DFT results

Crystal & Space group & Theory & Voigt–Reuss–Hill shear modulus [GPa] & VRH-averaged elastic modulus E [GPa] & Elastic stiffness constant C$_{11}$ [GPa] & Elastic stiffness constant C$_{12}$ [GPa] & Elastic stiffness constant C$_{13}$ [GPa] & Elastic stiffness constant C$_{33}$ [GPa] \\
\hline
ordered Cd$_{0.5}$Zn$_{0.5}$Al$_2$O$_4$ & R3m & Hartree-Fock & 82.92 & 220.0 & 350.0 & 145.7 & 131.2 & 388.3 \\